DFT results

rhombohedral Fe4Co3 (No. 166) by r²SCAN+rVV10 => density of electronic states g(E) within roughly 0.2 eV on either side of the Fermi level 0.390 states/eV per atom, near-E_F spin polarization -31.69 %, largest atomic spin magnetic moment 3.017 μB
tetragonal Hf3P (No. 82), (100)-oriented surface, slab thickness = 10.6 Å by r²SCAN => density of electronic states g(E) within roughly 0.2 eV on either side of the Fermi level 0.719 states/eV per atom
hexagonal Ni2Cu3Al3 (No. 189) by HSEsol => density of electronic states g(E) within roughly 0.2 eV on either side of the Fermi level 0.223 states/eV per atom
orthorhombic TaWMo (No. 42), (100)-oriented surface, slab thickness = 4.8 Å by r²SCAN => density of electronic states g(E) within roughly 0.2 eV on either side of the Fermi level 1.262 states/eV per atom
orthorhombic HfZr2TiN2 (No. 38) by GGA-PBEsol => density of electronic states g(E) within roughly 0.2 eV on either side of the Fermi level 0.507 states/eV per atom
YSc2Al (P4mm), (110) surface, 4.7 Å film by HSEsol => density of electronic states g(E) within roughly 0.2 eV on either side of the Fermi level 0.894 states/eV per atom
HfTiNbN3 (P3m1) by r²SCAN => density of electronic states g(E) within roughly 0.2 eV on either side of the Fermi level 0.372 states/eV per atom
Ti4Fe (I4/m), (100) surface, 14.1 Å film by vdW-DF-cx => density of electronic states g(E) within roughly 0.2 eV on either side of the Fermi level 1.258 states/eV per atom
PdAuAl4, (101) film, about 14 Å thick ({111} on the underlying cubic axes) by optPBE-vdW (remark: doubtful) => density of electronic states g(E) within roughly 0.2 eV on either side of the Fermi level 0.430 states/eV per atom
Ba2Pt4InSn (P-3m1) by HSE (remark: doubtful) => density of electronic states g(E) within roughly 0.2 eV on either side of the Fermi level 0.393 states/eV per atom
SrMg2PtGa, slab model of the (100) surface, ≈9 Å thick, Ga → Al substitution at the outermost Ga sites by r²SCAN => density of electronic states g(E) within roughly 0.2 eV on either side of the Fermi level 0.523 states/eV per atom
rhombohedral TiF (No. 166), 2D slab, 2-layer by MS-PBEl => density of electronic states g(E) within roughly 0.2 eV on either side of the Fermi level 0.325 states/eV per atom
trigonal Fe3Co5 (No. 156), (11-20)-oriented surface, slab thickness = 6.1 Å by GGA-PBEsol (remark: doubtful: the cells may differ in a second way, such as a distortion that only some of them made, so their differences needn't come from the stated change) => density of electronic states g(E) within roughly 0.2 eV on either side of the Fermi level 0.960 states/eV per atom, near-E_F spin polarization -58.76 %, largest atomic spin magnetic moment 2.930 μB
tetragonal Ti5Co4Al (No. 123) by GGA-PBEsol => density of electronic states g(E) within roughly 0.2 eV on either side of the Fermi level 0.995 states/eV per atom, near-E_F spin polarization 13.60 %, Hill shear modulus 53.65 GPa, Young's modulus (Voigt–Reuss–Hill average) 144.6 GPa, C11 227.2 GPa, C12 114.1 GPa
tetragonal Zn7Al (No. 139), (100)-oriented surface, slab thickness = 7.7 Å by HSE => density of electronic states g(E) within roughly 0.2 eV on either side of the Fermi level 0.323 states/eV per atom
orthorhombic Y6CoCu5 (No. 71), (001)-oriented surface, slab thickness = 21.6 Å by r²SCAN+rVV10 => density of electronic states g(E) within roughly 0.2 eV on either side of the Fermi level 0.737 states/eV per atom
rhombohedral AgCuZn2 (No. 166), (11-20)-oriented surface, slab thickness = 8.2 Å by GGA-PBEsol (remark: doubtful) => density of electronic states g(E) within roughly 0.2 eV on either side of the Fermi level 0.302 states/eV per atom
tetragonal VCo3Ni4 (No. 139), (100)-oriented surface, slab thickness = 8.6 Å by BEEF-vdW (remark: doubtful) => density of electronic states g(E) within roughly 0.2 eV on either side of the Fermi level 1.240 states/eV per atom, near-E_F spin polarization -54.51 %, largest atomic spin magnetic moment 1.898 μB
YMn2GeSi, slab model of the (100) surface, ≈8 Å thick, Mn → Re substitution at the outermost Mn sites by HSE => density of electronic states g(E) within roughly 0.2 eV on either side of the Fermi level 0.519 states/eV per atom
cubic MgPtAgGa (No. 216), (110)-oriented surface, slab thickness = 11.1 Å by r²SCAN+SOC => density of electronic states g(E) within roughly 0.2 eV on either side of the Fermi level 0.325 states/eV per atom
rhombohedral PtCu6 (No. 148) by r²SCAN => density of electronic states g(E) within roughly 0.2 eV on either side of the Fermi level 0.295 states/eV per atom
B1 ThC, (001)-oriented surface, slab thickness = 13.2 Å by GGA-PBEsol => density of electronic states g(E) within roughly 0.2 eV on either side of the Fermi level 0.483 states/eV per atom
rhombohedral Ni2CuAl5 (No. 160), (11-20)-oriented surface, slab thickness = 4.2 Å by r²SCAN+rVV10 => density of electronic states g(E) within roughly 0.2 eV on either side of the Fermi level 0.696 states/eV per atom
Ru3Ga2Al, slab model of the (010) surface, thickness ≈ 13 Å, indexed as {110} in the underlying cubic cell by vdW-DF3-opt1 => density of electronic states g(E) within roughly 0.2 eV on either side of the Fermi level 1.019 states/eV per atom